Calculated properties

Calculations on the reaction N-H* + Sn(tBu)(NMe2)3 → N-Sn(tBu)(NMe2)2* + HNMe2 (first ligand exchange) on β-Si₃N₄(0001) surface with 6.0 NH₂/nm² and 6.0 NH/nm² (A_cell = 1.50 nm²) with rev-vdW-DF2//r²SCAN+rVV10 (remark: not checked against measurements) yield a binding energy of the reactant to the surface (negative if bound) of -0.92 eV, a final-state energy with the by-product desorbed, referenced to the isolated reactants of -0.58 eV and a ΔE (separated reactants → adsorbed products, before desorption) of 0.15 eV.
With rev-vdW-DF2//r²SCAN+rVV10, we obtain for the reaction GaCl3(g) → GaCl2* + Cl* (dissociative adsorption; GaCl2 goes to the As atom and Cl to the Ga atom) at two bonded surface atoms (bare Ga and bare As) on clean GaAs(110) (1.35 nm² cell) (remark: not checked against measurements) an E_ads of the unreacted molecule (negative = bound) of -2.00 eV and a reaction energy with the separated reactants as the zero of energy, to the product of -1.56 eV.
Calculations on the ligand transfer F* + AlCl2(CH3) → Cl* + AlFCl(CH3), which hands Cl to a top Sn atom (originally bonded to 5 O and 1 F) on fluorinated (110) surface of rutile SnO₂ bearing 9.3 F atoms per nm² (1.29 nm² slab cell) with rev-vdW-DF2//r²SCAN+rVV10 (remark: not checked against measurements; sensitive to the slab's thickness) yield an adsorption energy E_ads prior to reaction, with negative values for exothermic adsorption of -1.16 eV, a reaction energy before product desorption, relative to the separated reactants of -1.54 eV and an E_rxn for the most stable form of the surface found, isolated reactants to isolated products of -0.51 eV.
Calculations on the reaction O-H* + Pt(acac)2 → O-Pt(acac)* + Hacac (first ligand exchange) on hydroxylated α-Al₂O₃(0001) surface bearing 15.3 bridging OH per nm² (A_cell = 1.37 nm²) with r²SCAN+rVV10 (remark: not checked against measurements) yield a binding energy of the reactant to the surface (negative if bound) of -1.58 eV, a final-state energy with the by-product desorbed, referenced to the isolated reactants of 0.38 eV, a ΔE (separated reactants → adsorbed products, before desorption) of 0.03 eV and a ΔE_des (gaseous product) of 0.36 eV.
Calculations on the etch step HF(g) → F (on 1 In) + H (on 1 O) (HF splitting its H-F bond, starting over In and O) on fluorinated bixbyite In2O3(111), with 10.1 F per nm² (1.78 nm² cell) with HSE06-D3(BJ)//r²SCAN+rVV10 (remark: not checked against measurements; the surface has many forms, and lower ones may exist) yield an adsorption energy E_ads prior to reaction, with negative values for exothermic adsorption of -1.00 eV and a reaction energy with the separated reactants as the zero of energy of -0.49 eV.
Calculations on the ligand transfer F* + HCl → Cl* + HF, which hands Cl to a top Al atom (originally bonded to 5 F) on α-AlF₃(011̄2) (CN = 5 site) (1.92 nm² slab cell) with RPBE//r²SCAN+rVV10 (remark: not checked against measurements) yield an adsorption energy E_ads prior to reaction, with negative values for exothermic adsorption of -0.37 eV.
Calculations on the reaction N-TaCl4* + H → N-TaCl3* + HCl (ligand's removal by a hydrogen atom; following N-H* + TaCl5 → N-TaCl4* + HCl; the grafted Ta is bonded to one N of the surface) on θ-TaN(0001), with a full layer of NH in the places of the next N (in-plane supercell area 0.89 nm²) with rev-vdW-DF2//r²SCAN+rVV10 (remark: not checked against measurements; its electronic state is in doubt) yield an E_ads of the unreacted molecule (negative = bound) of -0.16 eV.
With HSE06-D3(BJ)//r²SCAN+rVV10, we obtain for the etch step F2(g) → F (on a further Si) + F (on the site's neighbour Si), with the surface's Si-Si parted (the first reaction of F2 near the Si-Si chain bond of (*Si)(*SiF)2SiF) on Si(110), with one F on each top Si atom (1.25 nm² cell) (remark: not checked against measurements) an adsorption energy ΔE_ads of the unreacted species (more negative = more strongly bound) of -0.04 eV and a product energy minus the sum of the isolated reactant energies of -6.65 eV.
With rev-vdW-DF2//r²SCAN+rVV10, we obtain for the reaction O-H* + Ti(OiPr)4 → O-Ti(OiPr)3* + iPrOH (first ligand exchange) on hydroxyl-covered β-Ga₂O₃(010) surface bearing 5.8 terminal and 5.8 bridging OH groups nm⁻² (in-plane supercell area 1.37 nm²) (remark: not checked against measurements) an E_ads of the unreacted molecule (negative = bound) of -1.41 eV, an energy change on going from the separated reactants to the separated products of -0.28 eV, an overall reaction energy at the best site found, separated reactants to separated products of -1.45 eV, a reaction energy ΔE, separated reactants → adsorbed products (before desorption) of -1.47 eV and an energy required to desorb the gaseous product of 1.19 eV.
Calculations on the reaction O-Ge(OMe)3* + Se(SiMe3)2 → O-Ge(OMe)2(Se(SiMe3))* + SiMe3(OMe) (ligand swap with a co-reactant; following O-H* + Ge(OMe)4 → O-Ge(OMe)3* + MeOH; the grafted Ge is bonded to one O of the surface) on α-cristobalite SiO2(101) with 4.9 single silanols per nm² (1.63 nm² cell) with r²SCAN+rVV10 (remark: not checked against measurements) yield a binding energy of the reactant to the surface (negative if bound) of -0.66 eV, a final-state energy with the by-product desorbed, referenced to the isolated reactants of -0.97 eV, a reaction energy ΔE at the best site sampled, with reactants and products at infinite separation of -1.05 eV, a ΔE (separated reactants → adsorbed products, before desorption) of -1.48 eV and a ΔE_des (gaseous product) of 0.51 eV.
With RPBE//r²SCAN+rVV10, we obtain for the ligand transfer F* + BBr3 → Br* + BFBr2, which hands Br to a top Zn atom (originally bonded to 5 F) on ZnF₂(110) facet (1.65 nm² slab cell) (remark: not checked against measurements) an adsorption energy E_ads prior to reaction, with negative values for exothermic adsorption of -0.18 eV, a reaction energy before product desorption, relative to the separated reactants of -0.14 eV and an E_rxn for the most stable form of the surface found, isolated reactants to isolated products of -0.82 eV.
Calculations on the reaction ZnEt2 → ZnEt* + Et* (dissociative adsorption) on clean Ta(110) (in-plane supercell area 1.23 nm²) with r²SCAN+rVV10 (remark: not checked against measurements) yield an E_ads of the unreacted molecule (negative = bound) of -2.03 eV, a reaction energy with the separated reactants as the zero of energy, to the product of -3.13 eV and an energy of the product at the best site found, relative to the separated reactants of -3.24 eV.
Calculations on the reaction H2O → OH* + H* (dissociative adsorption) on bare TiO₂(101) in the anatase structure (A_cell = 1.16 nm²) with HSE06-D3(BJ)//r²SCAN+rVV10 (remark: not checked against measurements) yield a binding energy of the reactant to the surface (negative if bound) of -0.92 eV, an E_rxn of the product vs. separated reactants of -0.53 eV and a reaction energy referenced to the separated reactants, for the most favourable site found of -0.66 eV.
Calculations on the reaction N-GaCl2* + NH3 → N-GaCl(NH2)* + HCl (co-reactant's ligand exchange; following N-H* + GaCl3 → N-GaCl2* + HCl; the grafted Ga is bonded to one N and one NH2 of the surface) on GaN(101̄0) terminated by Ga–NH₂ and N–H groups (one per surface Ga and N, respectively) (A_cell = 0.99 nm²) with HSE06-D3(BJ)//r²SCAN+rVV10 (remark: not checked against measurements) yield a binding energy of the reactant to the surface (negative if bound) of -0.48 eV, a final-state energy with the by-product desorbed, referenced to the isolated reactants of 1.11 eV, a reaction energy ΔE at the best site sampled, with reactants and products at infinite separation of 1.02 eV, a ΔE (separated reactants → adsorbed products, before desorption) of -0.51 eV and a ΔE_des (gaseous product) of 1.62 eV.
With HSE06-D3(BJ)//r²SCAN+rVV10, we obtain for the ligand transfer O* + BF3 → O-BF2* + F*, which hands F to a top Y atom (originally bonded to 5 O) on bare bixbyite Y2O3(111) (1.94 nm² cell) (remark: not checked against measurements) an adsorption energy E_ads prior to reaction, with negative values for exothermic adsorption of -2.93 eV.
Calculations on the reaction ZnEt2 → ZnEt* + Et* (dissociative adsorption) on bare monoclinic ZrO₂(1̄11) (A_cell = 1.33 nm²) with r²SCAN+rVV10 (remark: not checked against measurements) yield a binding energy of the reactant to the surface (negative if bound) of -1.59 eV, an E_rxn of the product vs. separated reactants of -0.97 eV and a reaction energy referenced to the separated reactants, for the most favourable site found of -1.13 eV.
Calculations on the reaction O-HfCl3* + H2O → O-HfCl2(OH)* + HCl (co-reactant's ligand exchange; following O-H* + HfCl4 → O-HfCl3* + HCl; the grafted Hf is bonded to one O and one OH of the surface) on amorphous InGaZnO4 with 6.9 OH per nm² (1.16 nm² cell) with r²SCAN+rVV10 (remark: not checked against measurements; one patch of a glass that a learned potential made; other bonds change too; the reference surface relaxed to a lower form) yield an E_ads of the unreacted molecule (negative = bound) of -1.24 eV, an energy change on going from the separated reactants to the separated products of 0.34 eV, a reaction energy ΔE, separated reactants → adsorbed products (before desorption) of -0.27 eV and an energy required to desorb the gaseous product of 0.61 eV.
Calculations on the etch step *ZnBr + HBr(g) → *ZnBr-Br + H (on 1 S), where Br is shared with Zn (HBr splitting its H-Br bond; once the site has reacted with 1 HBr) on clean zincblende ZnS(110) (1.22 nm² slab cell) with RPBE//r²SCAN+rVV10 (remark: not checked against measurements) yield an adsorption energy E_ads prior to reaction, with negative values for exothermic adsorption of -0.29 eV and a reaction energy with the separated reactants as the zero of energy of -0.34 eV.
Calculations on the reaction GeCl4(g) → GeCl3* + Cl* (dissociative adsorption) at the two atoms of one dimer (bare Ge and bare Ge) on otherwise Cl-passivated Ge(001)-2×1 surface (in-plane supercell area 2.56 nm²) with HSE06-D3(BJ)//r²SCAN+rVV10 (remark: not checked against measurements) yield an E_ads of the unreacted molecule (negative = bound) of -0.81 eV and a reaction energy with the separated reactants as the zero of energy, to the product of -2.01 eV.
Calculations on the ligand transfer F* + SiCl4 → Cl* + SiFCl3, which hands Cl to a top Li atom (originally bonded to 5 F) on LiF(100) facet (1.18 nm² slab cell) with RPBE//r²SCAN+rVV10 (remark: not checked against measurements) yield an adsorption energy E_ads prior to reaction, with negative values for exothermic adsorption of 0.27 eV, an energy change of reaction, separated reactants to products after desorption of -0.02 eV, a reaction energy before product desorption, relative to the separated reactants of 0.16 eV and an E_des(product) of -0.18 eV.
With HSE06-D3(BJ)//r²SCAN+rVV10, we obtain for the reaction SiH3Cl(g) → SiH2Cl* + H* (dissociative adsorption) at neighbouring atoms of two dimers in one row (bare Ge and bare Ge) on clean Si(001)-(2×1) (in-plane supercell area 2.36 nm²) (remark: not checked against measurements) an E_ads of the unreacted molecule (negative = bound) of -0.66 eV.
With HSE06-D3(BJ)//r²SCAN+rVV10, we obtain for the etch step (*C)3CH + CF3(g) → (*C)3C• + CHF3(g) (CF3• taking H) on diamond(111) with one H on each top C atom (A_cell = 0.88 nm²) (remark: not checked against measurements) an adsorption energy ΔE_ads of the unreacted species (more negative = more strongly bound) of -0.15 eV, a ΣE(isolated products) − ΣE(isolated reactants) of -0.24 eV, an energy of the adsorbed products relative to the separated reactants of -0.50 eV and an E_des of the gaseous product of 0.26 eV.
Calculations on the reaction GaCl3(g) → GaCl2* + Cl* (dissociative adsorption; GaCl2 goes to the P atom and Cl to the In atom) at two bonded surface atoms (bare In and bare P) on clean (111)A surface of InP with 2×2 reconstruction (in-plane supercell area 1.80 nm²) with ωB97M-V//r²SCAN+rVV10 (remark: not checked against measurements) yield an E_ads of the unreacted molecule (negative = bound) of -2.20 eV and an energy of the product at the best site found, relative to the separated reactants of -0.28 eV.
With ωB97M-V//r²SCAN+rVV10, we obtain for the ligand transfer O* + PF5 → O-PF4* + F*, which hands F to a top Mo atom (originally bonded to 6 O) on bare (010) face of alpha-phase MoO₃ (1.29 nm² slab cell) (remark: not checked against measurements; the slab may be too thin) an adsorption energy E_ads prior to reaction, with negative values for exothermic adsorption of -0.29 eV.